Simulation summary

PdZn15Sn16Sb16P16 (P1) by r²SCAN+rVV10 → shear modulus 31 GPa, Young's modulus 79 GPa
BaPdTl3(112) slab (I4mm, #107) by RPBE (remark: on the Tl side of (112), next to Ba) → barrier to splitting gaseous H2 in RPBE 0.836 eV
MgTe (F-43m), (110) surface by r2SCAN meta-GGA → ionization potential 6.11 eV
Al2CO (P63mc) by r²SCAN+rVV10 → net magnetic moment 0.00 μB per atom
CoSbTe(100) slab (P2_13, #198) by HSE06, as a correction to r²SCAN+rVV10 → ionisation energy by HSE06 5.15 eV, electron affinity by HSE06 4.31 eV
CaCu5-type lanthanum pentanickel, neutral v_Ni by r2SCAN meta-GGA → change of the net moment by a vacancy -0.48 μB
MnGaGe (Immm) by r2SCAN meta-GGA → energy of the cheapest swap of two unlike atoms -0.24 eV
Ti5MoN6 (C2/m) by r2SCAN meta-GGA → elongation of the equilibrium shape 1, flatness of the equilibrium shape 1.01, mean surface energy of the equilibrium shape 1.39 J/m², formation energy of a 5 nm particle -1.562 eV per atom, sphericity of the equilibrium shape 0.81
Hf2TiN (Immm, #71), F_i by r2SCAN meta-GGA → binding energy of one added F atom 3.23 eV, volume that one added F atom takes up 2.9 Å³, change of the cell's net moment with one F atom added 0.00 μB
Nb2Cu3Ga (P63/mmc), (0001) surface by r2SCAN meta-GGA → adsorption energy of F by r2SCAN -1.903 eV
UZrC2(10-14) slab (R-3m, #166) by r2SCAN meta-GGA → surface energy 1.48 J/m²
FeCo4Al (P3m1) by r2SCAN meta-GGA → volume 11.4 Å³ per atom
Hg2Nb2O7 pyrochlore by r²SCAN+rVV10 → formation energy -2.06 eV per atom
Ge3N4 (P31c) by r²SCAN+rVV10 → net magnetic moment 0.00 μB per atom
LiMgPd2Al2 (P-3m1, #164) by r2SCAN meta-GGA → net magnetic moment 0.00 μB per atom
Sc5S7(20-3) slab (C2/m, #12) by DFT (PBEsol) → work function 4.58 eV